Computed values

Pnma Sb2Se3(100) on Fm-3m PbS(100)
functional: r2SCAN+rVV10
work of separation: 0.29 J/m²
shortest distance across the interface: 3.25 angstrom
interfacial dipole: 0.03 eV

Ag2O(110) (Pn-3m) on an AgCl(110) (Fm-3m) substrate
functional: r2SCAN+rVV10
work of separation: 0.95 J/m²
shortest distance across the interface: 2.22 angstrom
interfacial dipole: -0.76 eV

Ga(010)/baddeleyite-structured HfO2(001)
functional: r2SCAN+rVV10
remark: this method failed a lab check: a work of adhesion's change between two substrates
work of separation: 0.97 J/m²
metal–substrate work of adhesion Wa (not exceeding 2σ_metal): 0.97 J/m²
contact angle: 106 °

HfTe5(010) (Cmcm) on a MnIr(110) (P4/mmm) substrate
functional: r2SCAN+rVV10
work of separation: 2.02 J/m²
shortest distance across the interface: 2.59 angstrom
Φ(film) − Φ(substrate): -0.29 eV

Zr2N2S(0001) (P63/mmc) on a Na3OCl(100) (Pm-3m) substrate
functional: r2SCAN+rVV10
work of separation: 1.32 J/m²
shortest distance across the interface: 2.06 angstrom
interfacial dipole: 2.31 eV

CaTi2O4(001) (Cmcm) on a RuO2(110) (P42/mnm) substrate
functional: r2SCAN+rVV10
work of separation: 2.22 J/m²
shortest distance across the interface: 2.18 angstrom
Φ(film) − Φ(substrate): -3.01 eV

HfTe5(010) (Cmcm) on a Re(10-10) (P63/mmc) substrate
functional: r2SCAN+rVV10
work of separation: 1.81 J/m²
shortest distance across the interface: 2.63 angstrom
Φ(film) − Φ(substrate): -0.05 eV

CeO2(110) (Fm-3m) on an AlInP2(100) (P-4m2) [zincblende (110)] substrate
functional: r2SCAN+rVV10
work of separation: 2.04 J/m²
shortest distance across the interface: 1.77 angstrom
interfacial dipole: -2.18 eV

R-3m PdCoO2(01-15) on P63mc CdSe(10-10)
functional: r2SCAN+rVV10
remark: this method failed a lab check: work of separation
work of separation: 1.40 J/m²

MnPt(001) (P4/mmm) on a Bi2TeO5(100) (Aem2) substrate
functional: r2SCAN+rVV10
remark: this method failed a lab check: work of separation
work of separation: 1.99 J/m²

Cs2PtC2(10-10) (P-3m1) on a NaLuS2(10-11) (R-3m) substrate
functional: r2SCAN+rVV10
work of separation: 0.47 J/m²
shortest distance across the interface: 2.42 angstrom
interfacial dipole: -1.06 eV

MoS2(0001) (R3m) on a CdTe(111)B (F-43m) substrate
functional: r2SCAN+rVV10
work of separation: 0.21 J/m²
shortest distance across the interface: 3.62 angstrom
interfacial dipole: 0.13 eV

Tm(0001) (P63/mmc) on a SrSi6N8(010) (Imm2) substrate
functional: r2SCAN+rVV10
remark: this method failed a lab check: work of separation
work of separation: 3.30 J/m²

NiTe2(0001) (P-3m1) on a Sc2S3(001) (Fddd) substrate
functional: r2SCAN+rVV10
remark: this method failed a lab check: work of separation
work of separation: 0.42 J/m²

C2/m Nb6C5(11-1) on I41md NbP(101)
functional: r2SCAN+rVV10
work of separation: 3.34 J/m²
shortest distance across the interface: 2.35 angstrom
Φ(film) − Φ(substrate): -1.82 eV

Sn(110) (I41/amd) on an Ag2SiO3(011) (P212121) substrate
functional: r2SCAN+rVV10
remark: this method failed a lab check: work of separation
work of separation: 1.68 J/m²

Pnnm NiSb2(010) on I4/mcm Ta2Ni(211)
functional: r2SCAN+rVV10
work of separation: 2.99 J/m²
shortest distance across the interface: 2.42 angstrom
Φ(film) − Φ(substrate): 0.50 eV

Zn(0001) on LaGaO3(120) (orthorhombic perovskite structure)
functional: r2SCAN+rVV10
remark: this method failed a lab check: a work of adhesion's change between two substrates
work of separation: 0.82 J/m²
metal–substrate work of adhesion Wa (not exceeding 2σ_metal): 0.82 J/m²
contact angle: 65 °

P6/mmm LaCu2(10-10) on Pnma LaYO3(100)
functional: r2SCAN+rVV10
remark: this method failed a lab check: work of separation
work of separation: 1.56 J/m²

F-43m InSb(110) on P63/mmc BN(0001)
functional: r2SCAN+rVV10
work of separation: 0.21 J/m²
shortest distance across the interface: 3.60 angstrom
interfacial dipole: 0.21 eV

Rh(111) on CaO(110) (rock salt structure)
functional: r2SCAN+rVV10
remark: this method failed a lab check: a work of adhesion's change between two substrates
work of separation: 1.81 J/m²
metal–substrate work of adhesion Wa (not exceeding 2σ_metal): 1.81 J/m²
contact angle: 109 °

MoSe2(0001) (P63/mmc) on a Li2O(111) (Fm-3m) substrate
functional: r2SCAN+rVV10
work of separation: 0.38 J/m²
shortest distance across the interface: 3.13 angstrom
interfacial dipole: 0.62 eV

CuPd(110)/MgF2(101)
functional: r2SCAN+rVV10
remark: this method failed a lab check: a work of adhesion's change between two substrates
work of separation: 0.56 J/m²
metal–substrate work of adhesion Wa (not exceeding 2σ_metal): 0.56 J/m²
contact angle: 136 °

Cu(111) (Fm-3m) on a Sb2S3(100) (Pnma) substrate
functional: r2SCAN+rVV10
remark: this method failed a lab check: work of separation
work of separation: 1.00 J/m²